Simulation summary

compound  space group  case  theory  remark  result
zircon-type EuCrO$_{4}$ (110) surface  -  10.3 Å thick film  PBEsol  -  ⟨d$_{NN}$⟩ 1.778 Å; film thickness (nucleus to nucleus) 9.691 Å; shortest nearest-neighbor distance 1.637 Å
ScCoPdZn  F$\bar{4}$3m, cubic  neutral Sc vacancy defect (Vac$_{\mathrm{Sc}}$), 32 atoms/cell  r2SCAN  -  mean outward displacement of first-shell atoms from the defect site -0.137 Å; maximum host-atom displacement 0.173 Å
Sr$_{2}$CaP$_{4}$  Fdd2, orthorhombic  -  GW (G₀W₀@PBEsol)  -  calculated E$_{g}$ 1.51 eV
WMo6  I4/mmm  (101) surface, 9.3 Å film  optB88-vdW  -  electron work function 3.36 eV
RuB  P6$_{3}$/mmc, hexagonal  -  vdW-DF-C09  doubtful: it includes the strain energy of another functional's geometry  ΔE$_{f}$ -0.30 eV per atom
Cd2Zn2Se3Te  Pm  -  RS-DDH  -  calculated largest eigenvalue gap in the neighborhood of the Fermi level 1.713 eV; calculated energy separation between the highest filled and lowest empty states 1.713 eV
BaSr2Pd2  Cmc21  (110) surface, 13.2 Å film  r2SCAN+D3(BJ)-ATM  -  density of states N(E) averaged over approximately E$_{F}$ ± 0.2 eV 0.485 states/eV per atom
ilmenite-type ZnSnO3  R-3  As substituting for Zn, 1 in 8  r2SCAN  -  substitutional energy 3.93 eV